compound, space group, case, functional, cohesive energy [eV/atom], experimental value
B1 BaO, -, -, r2SCAN+rVV10, 5.37, cohesive energy = 5.15 eV per atom (from formation heats)
Zr2Co, "I4/mcm, tetragonal", -, r2SCAN+rVV10, 5.81, -
Na2WO4, Fd-3m, -, r²SCAN, 5.41, -
fluorite CaF2, -, structure relaxed at the r²SCAN level, diffusion Monte Carlo, 5.41, cohesive energy = 1548 kJ/mol